First-principles data

## (100) cubic GaNi2O4 surface in Fd-3m, no. 227
r2SCAN results
ΔE_ads(CH3) at the r²SCAN level: -0.17 eV